Calculated properties

r2SCAN meta-GGA predicts that cubic rubidium cadmium fluoride (Pm-3m) has an E_form of -2.71 eV per atom.

PET-MAD, harmonic (on a structure that the potential relaxed and DFT didn't) gives NaCsSe (P4/nmm) (element: Cs) a lowest Γ-point optical phonon frequency from a machine-learned potential (negative if imaginary) of 50 cm-1, a highest Γ-point phonon frequency without LO-TO splitting (machine-learning potential) of 193 cm-1, a minimum phonon frequency over cell-doubling q-points with a machine-learned interatomic potential (negative values denote imaginary frequencies) of 24 cm-1, a most negative phonon frequency (MLIP, 0 if no imaginary modes) of 0 cm-1, a highest phonon wavenumber calculated with a machine-learning force field of 213 cm-1 and a MLIP-predicted mean phonon wavenumber of 103 cm-1.

HSE06 hybrid DFT gives PdHgCs2Cl6 (I4/mmm) a theoretical direct gap Eg^dir of 2.40 eV.

r²SCAN+rVV10 predicts that AuNaSe (Cmme) has a magnetization M of 0.00 μB per atom.

isotropic Eliashberg theory in PBEsol predicts that ScRhGeH (P4/nmm) has a superconducting critical temperature Tc from the isotropic Eliashberg equations of 1.2 K.

r²SCAN+rVV10 gives cadmium tetraphosphide (CdP4) (P2_1/c) (temperature: 300) a r2SCAN-BTE phonon thermal conductivity at room temperature, maximised over all directions of 1.53 W/m·K, an average LTC at room temperature excluding isotope scattering, from r2SCAN Boltzmann transport calculations of 1.23 W/m·K, a relative weight of four-phonon processes in the scattering of heat-conducting phonons at room temperature (r2SCAN Boltzmann transport) of 22 % and a Λ50 at room temperature (phonon BTE, r2SCAN) of 3.2 nm.

r2SCAN meta-GGA gives Ga3ZnTc5Si6 (P-1) an energy relative to the most stable decomposition products of 1 meV/atom.

crystal optics for second-harmonic generation (r²SCAN+rVV10's bands, shifted to HSE06's gap) predicts that PbTe2F10 (P-4m2) (wavelength: 1064) has a birefringent walk-off at the best phase-matching orientation for a 1064 nm pump of 1.7 deg, an optical birefringence at 1064 nm of 0.047 and a min. phase-matched λ2ω of 314 nm.